[r2SCAN ΔSCF on r2SCAN+rVV10 geometries] clean GaN(101̄0), Cl atom (in AlCl2; bonded to Al, and to Ga of the surface) of reacted AlCl3 (split into AlCl2 (on Ga and N) and Cl (on Ga)), 1.01 nm⁻² coverage (remark: its lab check passed, but had no case like this; other products may be lower): Cl 2p3/2 binding energy (referenced to the vacuum level of the adsorbate-free surface, calibrated to one measured line) = 204.61 eV
[HSE06 ΔSCF on r2SCAN+rVV10 geometries] Si(100)-(2×1), with one Cl on each dimer atom, surface Cl atom (bonded to Hf of the adsorbate; 2.5 Å above the adsorbate-free surface's top heavy atom) beside reacted Hf(MeCp)2Me(OMe) (split into C13H17ClHfO (with Cl from the slab, with no bond to the surface) and CH3 (on Si)), coverage 0.42 per nm² (remark: its lab check passed, but had no case like this; other products may be lower): Cl 2p3/2 binding energy (referenced to the vacuum level of the adsorbate-free surface, calibrated to one measured line) = 203.13 eV
[PBEsol ΔSCF on r2SCAN+rVV10 geometries] α-cristobalite SiO₂(101) surface with 4.9 single silanol groups per nm², Cl atom (in Cl2H2O2W; bonded to W) of the adsorbed product of the step O-WCl3(OH)* + H2O → O-WCl2(OH)2* + HCl (earlier: WCl5 binds at O-H and loses Cl as HCl, then H2O replaces the grafted group's Cl with OH, releasing HCl), 0.61 nm⁻² coverage (remark: its lab check passed, but had no case like this; the product may have lower forms): Cl 2p3/2 binding energy (referenced to the vacuum level of the adsorbate-free surface, calibrated to one measured line) = 204.83 eV
[HSE06 ΔSCF on r2SCAN+rVV10 geometries] hydroxylated β-Ga2O3(010), with 5.8 terminal OH and 5.8 bridging OH per nm², Cl atom (in Cl5Si2; bonded to Si; accepting an H bond from O) of the adsorbed product of the step O-H* + Si2Cl6 → O-Si(SiCl3)Cl2* + HCl (SiCl3 = trichlorosilyl), coverage 0.73 per nm² (remark: its lab check passed, but had no case like this; the product may have lower forms): Cl 2p3/2 binding energy (referenced to the vacuum level of the adsorbate-free surface, calibrated to one measured line) = 203.35 eV
[HSE06 ΔSCF on r2SCAN+rVV10 geometries] OH-terminated α-Al₂O₃(0001) with terminal and bridging OH densities of 5.1 and 5.1 nm⁻², respectively, Cl atom (bonded to Al of the surface) of reacted SiMe3Cl (split into C3H9Si (on O) and Cl (on Al)), 0.73 nm⁻² coverage (remark: its lab check passed, but had no case like this; other products may be lower): Cl 2p3/2 binding energy (referenced to the vacuum level of the adsorbate-free surface, calibrated to one measured line) = 205.05 eV
[PBEsol ΔSCF on r2SCAN+rVV10 geometries] clean In₀.₅Ga₀.₅As(110), Cl atom (bonded to Hf; one of 2 alike) of intact adsorbed HfCl4, 0.69 nm⁻² coverage (remark: its lab check passed, but had no case like this; the alloy is an ordered stand-in): Cl 2p3/2 binding energy (referenced to the vacuum level of the adsorbate-free surface, calibrated to one measured line) = 203.58 eV
[PBEsol ΔSCF on r2SCAN+rVV10 geometries] clean (1̄11) face of HfO₂ in the monoclinic phase, Cl atom (bonded to 2 Hf of the surface) of reacted SOCl2 (split into ClOS (on Hf and O) and Cl (on Hf)), 0.76 nm⁻² coverage (remark: its lab check passed, but had no case like this; other products may be lower): Cl 2p3/2 binding energy (referenced to the vacuum level of the adsorbate-free surface, calibrated to one measured line) = 203.66 eV
[HSE06 ΔSCF on r2SCAN+rVV10 geometries] fluorinated wurtzite ZnO(101̄0) (F coverage 11.9 nm⁻²), Cl atom (bonded to 2 Zn of the surface) of reacted ZrCl4 (split into Cl3F2Zr (with F2 from the slab, on O and Zn) and Cl (on Zn)), 0.75 nm⁻² coverage (remark: its lab check passed, but had no case like this; the surface is metastable, as it has a lower form; other products may be lower): Cl 2p3/2 binding energy (referenced to the vacuum level of the adsorbate-free surface, calibrated to one measured line) = 205.86 eV
[PBEsol ΔSCF on r2SCAN+rVV10 geometries] clean W(110), Cl atom (in BCl2; bonded to B, and to 2 W of the surface) of the adsorbed product of the step BCl3 → BCl2* + Cl*, 0.88 nm⁻² coverage (remark: its lab check passed, but had no case like this; the product may have lower forms): Cl 2p3/2 core-level binding energy relative to E_F (calibrated against one experimental peak) = 200.00 eV
[PBEsol ΔSCF on r2SCAN+rVV10 geometries] bare TiN(100), Cl atom (bonded to Ti of the surface) of the adsorbed product of the step SiCl3* → SiCl2* + Cl* (earlier: Si2Cl6 dissociates at its bond to SiCl3; SiCl3 = trichlorosilyl), coverage 0.86 per nm² (remark: its lab check passed, but had no case like this; the program warned about the relaxation's electronic state; the product may have lower forms): Cl 2p3/2 core-level binding energy relative to E_F (calibrated against one experimental peak) = 197.86 eV
[r2SCAN ΔSCF on r2SCAN+rVV10 geometries] Si0.5Ge0.5(100)-(2×1), with one H on each dimer atom, Cl atom (in Cl3Ga; bonded to Ga, and to Si of the surface) of reacted GaCl3 (inserted into a surface Ge-Si bond), coverage 0.82 per nm² (remark: its lab check passed, but had no case like this; one random arrangement of the alloy; other products may be lower): Cl 2p3/2 binding energy (referenced to the vacuum level of the adsorbate-free surface, calibrated to one measured line) = 204.43 eV
[HSE06 ΔSCF on r2SCAN+rVV10 geometries] bare (100) face of diamond, reconstructed 2×1 with symmetric dimers, Cl atom (in C2H6ClSi; bonded to Si) of reacted SiMe3Cl (split into C2H6ClSi (on C) and CH3 (on C)), 0.99 nm⁻² coverage (remark: its lab check passed, but had no case like this; other products may be lower): Cl 2p3/2 binding energy (referenced to the vacuum level of the adsorbate-free surface, calibrated to one measured line) = 204.74 eV
[RPBE ΔSCF on r2SCAN+rVV10 geometries] uncovered (111) face of CoSi₂ with a terminal silicon–cobalt–silicon trilayer, Cl atom (bonded to P; one of 3 alike) of intact adsorbed PCl3, 0.91 nm⁻² coverage (remark: its lab check passed, but had no case like this; at best metastable, as a reacted form is lower): Cl 2p3/2 core-level binding energy relative to E_F (calibrated against one experimental peak) = 199.00 eV
[HSE06 ΔSCF on r2SCAN+rVV10 geometries] hydroxyl-covered monoclinic ZrO₂(1̄11) with a bridging OH density of 4.5 × 10¹⁴ cm⁻², Cl atom (bonded to Ta, and to Zr of the surface) of intact adsorbed TaCl5, 0.75 nm⁻² coverage (remark: its lab check passed, but had no case like this; a bond of the surface opens): Cl 2p3/2 binding energy (referenced to the vacuum level of the adsorbate-free surface, calibrated to one measured line) = 203.45 eV
[RPBE ΔSCF on r2SCAN+rVV10 geometries] clean Ta(110), Cl atom (bonded to 3 Ta of the surface) of the adsorbed product of the step SiH2Cl2 → SiH2Cl* + Cl*, 0.81 nm⁻² coverage (remark: its lab check passed, but had no case like this; the product may have lower forms): Cl 2p3/2 core-level binding energy relative to E_F (calibrated against one experimental peak) = 199.74 eV
[HSE06 ΔSCF on r2SCAN+rVV10 geometries] hydroxylated hexagonal La2O3(0001), with 10.0 OH per nm², Cl atom (in Cl5Si2; bonded to Si) of the adsorbed product of the step O-H* + Si2Cl6 → O-Si(SiCl3)Cl2* + HCl (SiCl3 = trichlorosilyl), coverage 0.83 per nm² (remark: its lab check passed, but had no case like this; one of several forms of this termination; the surface is metastable, as it has a lower form; the product may have lower forms; a little less sure, as it converged slowly): Cl 2p3/2 binding energy (referenced to the vacuum level of the adsorbate-free surface, calibrated to one measured line) = 201.87 eV
[RPBE ΔSCF on r2SCAN+rVV10 geometries] Ru(0001), with a quarter layer of O in hcp hollows (2×2), Cl atom (in Cl3Si; bonded to Si; Cl-Si 2.02 Å) of the adsorbed product of the step Si2Cl6 → SiCl3* + SiCl3* (SiCl3 = trichlorosilyl), coverage 0.99 per nm² (remark: its lab check passed, but had no case like this; the product may have lower forms): Cl 2p3/2 core-level binding energy relative to E_F (calibrated against one experimental peak) = 200.15 eV
[PBEsol ΔSCF on r2SCAN+rVV10 geometries] β-Si3N4(0001) with 6.0 F and 6.0 NH per nm², Cl atom (bonded to Zr; one of 4 alike) of intact adsorbed ZrCl4, coverage 0.67 per nm² (remark: its lab check passed, but had no case like this): Cl 2p3/2 binding energy (referenced to the vacuum level of the adsorbate-free surface, calibrated to one measured line) = 204.61 eV
[RPBE ΔSCF on r2SCAN+rVV10 geometries] Mo(110) with half a monolayer of O adsorbed at three-fold hollows in a (2×1) pattern, Cl atom (bonded to W; Cl-W 2.27 Å; one of 2 alike) of intact adsorbed WCl5, 0.89 nm⁻² coverage (remark: its lab check passed, but had no case like this; partly dissociated, with a bond stretched by over 18%; at best metastable, as a reacted form is lower; may include a change of magnetic state): Cl 2p3/2 core-level binding energy relative to E_F (calibrated against one experimental peak) = 198.11 eV
[r2SCAN ΔSCF on r2SCAN+rVV10 geometries] clean Ir(111), Cl atom (bonded to Ge, and to Ir of the surface; one of 3 alike) of intact adsorbed GeCl4, 0.98 nm⁻² coverage (remark: its lab check passed, but had no case like this; partly dissociated, with a bond stretched by over 18%; at best metastable, as a reacted form is lower): Cl 2p3/2 core-level binding energy relative to E_F (calibrated against one experimental peak) = 197.83 eV
[r2SCAN ΔSCF on r2SCAN+rVV10 geometries] clean NiSi(010) surface (indexed in Pnma with b as the shortest axis), Cl atom (in Cl3Nb; bonded to Nb, and to Ni of the surface) of reacted NbCl5 (split into Cl3Nb (on Ni and Si), Cl (on Si) and Cl (on Ni and Si)), 0.89 nm⁻² coverage (remark: its lab check passed, but had no case like this; the thin slab distorts; the surface is metastable, as it has a lower form; other products may be lower): Cl 2p3/2 core-level binding energy relative to E_F (calibrated against one experimental peak) = 198.24 eV